Within one-shot HSE06 on r2SCAN+rVV10 orbitals and geometries, a free-standing (101) slab of monoclinic (P21/c) Hf₀.₅Zr₀.₅O₂ with 12 cation layers (layered order with Hf and Zr each on every other plane, no surface passivation) (remark: not checked against measurements; the k-mesh can miss a band edge) is found to have an ionisation energy (mean of both faces) of 6.96 eV, an electron affinity averaged over both surfaces of 1.40 eV and a calculated bandgap energy (counting any surface states) of 5.57 eV.
Within r2SCAN+rVV10, acetic acid adsorbed on hydroxylated wurtzite ZnO(10-10), with 3.0 terminal OH, 3.0 bridging OH and 3.0 H2O per nm² (coverage 0.75 × 10¹⁴ cm⁻², molecular state) (remark: at best metastable, as a reacted form is lower in r2SCAN+rVV10) is found to have a net atoms-in-molecules (Bader) charge on the adsorbate of -0.04 e and a vacuum-level change caused by the adsorbate of -0.07 eV.
Within transition-state theory on rev-vdW-DF2//r2SCAN+rVV10, the reaction Ru(cymene)(chd) → C16H21Ru* + H* (by C-H scission; Ru(cymene)(chd) = (1,3-cyclohexadiene)(p-cymene)ruthenium) on clean Ru(0001) (A = 1.01 nm², P = 10 Pa) (remark: this method missed its lab check on sticking probabilities; a higher saddle may lie on the way; crowded by its periodic images; the adsorbed molecule has a nearly broken bond; with estimated vibrations) is found to have an Arrhenius activation energy Ea with the adsorbed state as initial state, T = 250 °C of 0.77 eV and a lg(k/s⁻¹) for the reaction starting from the adsorbed state, 250 °C of 5.3.
Within r2SCAN with HSE06 band edges, N at the F position in cubic calcium fluoride (under the most favourable growth conditions for the dopant, Δμ_N = -1.03 eV and Δμ_F = -5.82 eV relative to the elemental phases) (remark: an unsure finite-size correction; not checked against measurements) is found to have a formation energy at the VBM for charge state +4 of -2.61 eV and a formation energy at the VBM for charge state +3 of -2.82 eV.
The reaction C3H7O* + H* → iPrOH at a full inhibitor layer of isopropanol (bound by iPrOH + OH* → C3H7O* + H2O; 5.0 per nm²) on amorphous HfO₂ with 6.7 OH/nm² (A = 1.19 nm² per cell) was studied in transition-state theory on optB88-vdW//r2SCAN+rVV10 (remark: r2SCAN+rVV10 missed its lab check on layers' densities and losses; one patch of a glass that a learned potential made; the loss may only thin the layer), where its log10(r_net / s⁻¹) per site at 150 °C, competing reactions neglected equals 5.5, its log10(r_net / s⁻¹) per site at 250 °C, competing reactions neglected equals 7.9, its log10(r_net / s⁻¹) per site at 350 °C, competing reactions neglected equals 9.4 and its log10(r_net / s⁻¹) per site at 450 °C, competing reactions neglected equals 10.2.
The reaction Al(hfac)2* + F* → Al vacancy + AlF(hfac)2(g) at a top Al atom (originally bonded to 3 O and 3 F) on (0001) surface of fluorinated α-Al₂O₃, 15.3 F atoms/nm² (surface area of 1.37 nm² per cell) was studied in ωB97M-V//r2SCAN+rVV10 (remark: not checked against measurements), where its desorption energy (E_des) of the etch product equals 1.91 eV.
Within harmonic transition-state theory on r2SCAN+rVV10//rev-vdW-DF2, the reaction NiCp(NO)* → Ni(NO)* + (Cp)* on Ni-terminated δ-Ni2Si(100) (axes b < a < c) (remark: the same calculation in rev-vdW-DF2 missed its lab check on barriers) is found to have a log10(k1/s⁻¹), forward step, T = 200 °C of 0.5, a log10(k1/s⁻¹), forward step, T = 300 °C of 2.7, a log10(k1/s⁻¹), forward step, T = 400 °C of 4.3, a log10 of the backward rate constant in site⁻¹ s⁻¹ at 300 °C and unit coverages of 3.9 and a base-10 logarithm of the reactive sticking coefficient at 300 °C of 0.0.
Within scalar-relativistic PBE0, an isolated pair of neutral Ar and Os atoms (lowest electronic state found, relative to the separate atoms) (remark: not checked against measurements) is found to have an E_int at R = 0.3 Å of 7903.6 eV, an E_int at R = 0.35 Å of 5290.9 eV, an E_int at R = 0.4 Å of 3653.3 eV, an E_int at R = 0.45 Å of 2570.9 eV, an E_int at R = 0.5 Å of 1849.9 eV and an E_int at R = 0.6 Å of 1025.6 eV.
Within LAK on r2SCAN geometries, a Ga atom (bonded to 4 O at 1.80 to 1.87 Å) in a-In–Ga–Zn–O with cation ratio In:Ga:Zn = 3:1:2 (quenched structure 3, no defects) (remark: such values missed their lab check; a learned potential made the glass) is found to have a ⁷¹Ga NMR quadrupolar coupling parameter C_Q of 9.7 MHz.
Within detailed balance with unit sticking on rev-vdW-DF2, CH₃CH₂CH₃ on Si-terminated hexagonal MoSi₂(101̄1) (remark: this method missed its lab check on binding energies) is found to have a log10 k_des (s⁻¹) at 200 °C of 11.9, a log10 k_des (s⁻¹) at 300 °C of 12.3 and a log10 k_des (s⁻¹) at 400 °C of 12.6.
The reaction H* → H(g) (desorption of a radical) at a surface N adatom on H-terminated AlN(0001)-(2×2) with N adatoms (A = 1.00 nm² per surface cell) was studied in ωB97M-V//r2SCAN+rVV10 (remark: not checked against measurements), where its E_des equals 5.34 eV.
Within rev-vdW-DF2, the dissociation of adsorbed SiH₃SiH₂SiH₂ into adsorbed SiH₂SiH₂ and SiH₃ on the Si-terminated NbSi₂(101̄2) surface (remark: not checked against measurements; an adsorbate has partly split) is found to have a ΔEr (each adsorbed species calculated separately) of -0.83 eV.
Within r2SCAN-D4//ωB97X-D3(BJ), gaseous InMe(NEt2) (name: (diethylamido)(methyl)indium) (remark: not checked against measurements) is found to have a vertical ionization energy of 7.02 eV, an ionization energy (adiabatic) of 5.72 eV, a vertical first electron affinity of 0.98 eV, an EA (adiabatic) of 1.53 eV and a vertical electron detachment energy of the anion of 1.77 eV.
rutile-phase TiO₂ with 5 substitutional Zr on the Ti sublattice per 8-formula-unit supercell (one quasi-random cell, stress-free, space group Imm2, the ideal rutile cell's axes a ≤ b, single domain at 0 K and fixed strain) was studied in r2SCAN+rVV10 with PBEsol's Born charges and ε∞ (remark: this method missed its lab check; the cell is polar, so this may be a frozen ferroelectric's response; undoped rutile TiO2 comes out much too soft), where its smallest eigenvalue of the static dielectric tensor equals 33.6, its middle eigenvalue of the static dielectric tensor equals 54.9 and its largest principal component of the total (electronic + ionic) static dielectric tensor equals 55.4.
the H-transfer step from adsorbed CH₂CCHC to the Co(0001) surface, CH₂CCHC* → CHCCHC* + H* was studied in rev-vdW-DF2 (remark: not checked against measurements), where its ΔEr (each adsorbed species calculated separately) equals -0.46 eV.
Within r2SCAN, Lu-doped wurtzite Ga₀.₇₅Sc₀.₂₅N with Lu on 2.08% of cation sites (fully relaxed, single Ga₃₅Sc₁₂LuN₄₈ SQS) (remark: the same calculation in r2SCAN+rVV10 missed its lab check) is found to have a high-frequency dielectric constant perpendicular to the c axis of 5.69 and an electronic dielectric constant along [0001] of 5.84.
Within HSE06+D3(BJ), an O dangling bond (backed by two Hf) near the interface of amorphous HfO2 on monolayer MoS2 (1.2 Å into the amorphous HfO2 from interface 1) (remark: one site in one model; a metastable level; the glass itself may hold the carrier; this method missed its lab check) is found to have an Et − EV (+1/0, ML MoS₂) of 0.52 eV, a transition level below conduction band of monolayer MoS2 (+1/0) of 1.60 eV, a +1/0 CTL referenced to the VBM of amorphous HfO₂ of 1.34 eV, a depth of the (+1/0) defect level below the conduction band edge of amorphous HfO₂ of 4.21 eV, an Et − EV (0/-1, ML MoS₂) of 0.06 eV and a transition level below conduction band of monolayer MoS2 (0/-1) of 2.06 eV.
the gas-phase ion-pair formation e⁻ + SiMe3(nBu) → SiMe3⁻ + nBu⁺ (rearranged) + e⁻ was studied in r2SCAN-D4//ωB97X-D3(BJ) (remark: not checked against measurements), where its thermochemical threshold at 0 K equals 9.87 eV.
Within LDA, Y-doped wurtzite AlN with Y on 8.33% of cation sites (zero external stress, random alloy modelled by one Al₄₄Y₄N₄₈ SQS, no domain walls) (remark: not checked against measurements) is found to have an elastic constant C11 of 349 GPa, an elastic constant C12 of 146 GPa, an elastic constant C13 of 121 GPa, an elastic constant C33 of 315 GPa and an elastic constant C44 of 104 GPa.
phenol adsorbed on hydroxylated monoclinic ZrO2(-111), with 4.5 bridging OH per nm² (coverage 0.75 per nm², reacted: split into C6H5O (on Zr) and H (on O), 1 O-H bond opened) was studied in HSE06-D3//r2SCAN+rVV10 (remark: not checked against measurements; other products may be lower), where its reactive adsorption energy from the gas (negative if exothermic) equals -2.03 eV.
the reaction Ni(dmap)2(g) + Si2H6(g) → NiSi2(s) + CH3N(CH3)CH2C(CH3)O(g) + CH3CHCH2(g) + CH3NCH2(g) + 3 H2(g) + H2O(g) (dmap: 1-dimethylamino-2-propoxide) was studied in rev-vdW-DF2 (remark: this method missed its lab check, putting depositions too far uphill), where its reaction energy (electronic) equals 0.00 eV, its Gibbs reaction energy at 200 °C, all gases at 1 bar each equals -4.16 eV, its Gibbs reaction energy at 300 °C, all gases at 1 bar each equals -4.93 eV and its Gibbs reaction energy at 400 °C, all gases at 1 bar each equals -5.71 eV.
atomic N adsorbed on hydroxylated β-Ga2O3(010), with 5.8 terminal OH and 5.8 bridging OH per nm² (coverage 0.73 per nm², reacted: NOH (with OH from the surface, on Ga)) was studied in r2SCAN+rVV10 (remark: not checked against measurements; other products may be lower), where its reactive adsorption energy from the gas (negative if exothermic) equals -1.70 eV.
Within LDA, (Gd, Nb)-codoped t-Hf₀.₅Zr₀.₅O₂ (P42/nmc) with dopants on 12.5% and 12.5% of cation sites, respectively (fully relaxed, single Hf₁₂Zr₁₂Gd₄Nb₄O₆₄ SQS) (remark: not checked against measurements) is found to have an average high-frequency dielectric constant ε∞ of 5.46.
Within B2GP-PLYP-D3(BJ)//ωB97X-D3(BJ), gaseous SiHF2Cl (name: chlorodifluorosilane) (remark: not checked against measurements; the ion is at best metastable) is found to have a vertical electron detachment energy of the anion of 2.37 eV.
the gas-phase dissociative ionization e⁻ + InMe2(GeH3) → InMe2⁺ + GeH3 + 2 e⁻ was studied in r2SCAN-D4//ωB97X-D3(BJ) (remark: not checked against measurements), where its thermochemical threshold at 0 K equals 8.37 eV.
Within rev-vdW-DF2, SiI3 adsorbed on Sc/Si-terminated ScSi(010) (axes c < a < b) (remark: the program warned about an electronic state; some starts fell apart, so it may be short-lived) is found to have a shortest interfacial I–Sc bond, adsorbate I to surface Sc of 2.91 Å, a shortest interfacial Si–Sc bond, adsorbate Si to surface Sc of 2.69 Å and a d_max(I-Si) within the adsorbate of 2.81 Å.
Within rev-vdW-DF2, the decomposition of Al(N(CH₃)₂)2* to Al(N(CH₃)₂)* and N(CH₃)₂* on the Al/Ni-terminated (110) surface of NiAl (remark: this method puts whole depositions too far uphill) is found to have a ΔEr (each adsorbed species calculated separately) of 0.81 eV.
MoO2Cl2 adsorbed on a full inhibitor layer of thiophene (bound by thiophene → C4H4S*; 2.6 per nm²) on clean Mo(110) (A = 1.54 nm² per cell) was studied in transition-state theory on rev-vdW-DF2//r2SCAN+rVV10 (remark: not checked against measurements; with estimated vibrations), where its kB T² d ln k_des/dT for molecular desorption at 400 °C equals 1.78 eV, its 250 °C rate constant for desorption as the intact molecule, as log10(k/s⁻¹) equals 1.0, its 400 °C rate constant for desorption as the intact molecule, as log10(k/s⁻¹) equals 4.9 and its 550 °C rate constant for desorption as the intact molecule, as log10(k/s⁻¹) equals 7.3.
Within PBE0-D3(BJ)//ωB97X-D3(BJ), the gas-phase dissociative electron attachment e⁻ + SiMeI2 → SiI2⁻ + CH3 (remark: not checked against measurements) is found to have a thermochemical threshold at 0 K of 0.37 eV.
An In atom (neighbours O at 2.06, 2.09, 2.14, 2.19, 2.34 and 2.45 Å; nearest metal Ga at 3.17 Å; 5.13 Å from the defect) at an O vacancy (charge +1; the missing O was bonded to 3 Ga; nearest metals Ga at 1.7 Å, Ga at 1.9 Å, Ga at 2.2 Å, Ga at 3.4 Å and Ga at 3.5 Å) in amorphous In-Ga mixed oxide with a molar In-to-Ga ratio of 1:5 was studied in LAK on r2SCAN geometries (remark: not checked against measurements; a learned potential made the glass; the isotropic part lacks core polarization; this form is never the stable one in HSE06), where its ¹¹⁵In Fermi contact hyperfine coupling equals 69.1 MHz, its A_min(¹¹⁵In) (hyperfine principal value of smallest magnitude) equals 67.5 MHz, its ¹¹⁵In hyperfine interaction along the principal axis of second-strongest coupling equals 67.6 MHz and its principal ¹¹⁵In hyperfine coupling constant of greatest magnitude equals 72.1 MHz.
Within HSE06 on r2SCAN geometries, the silicon vacancy at the pure-edge Lomer dislocation in cubic silicon (Fd3̄m, #227) (Burgers vector 1/2⟨110⟩, line along ⟨110⟩, glide plane (001), core structure: 5/7 ring, one defect per 15.4 Å of line) (remark: the same calculation in r2SCAN missed its lab check; the crystal between the cell's cores is strongly sheared) is found to have a binding energy to the dislocation (positive = attractive) at a Fermi level 0.23 eV above the VBM of 2.23 eV and a binding energy to the dislocation (positive = attractive) at a Fermi level 0.93 eV above the VBM of 2.09 eV.
Within scalar-relativistic Hartree-Fock, a single gas-phase pair of neutral P and Ar atoms (lowest electronic state found, relative to the separated-atom limit) (remark: not checked against measurements) is found to have an E_int at R = 1 Å of 86.18 eV, an E_int at R = 1.1 Å of 57.04 eV, an E_int at R = 1.2 Å of 37.80 eV, an E_int at R = 1.3 Å of 25.38 eV, an E_int at R = 1.4 Å of 17.39 eV and an E_int at R = 1.5 Å of 12.25 eV.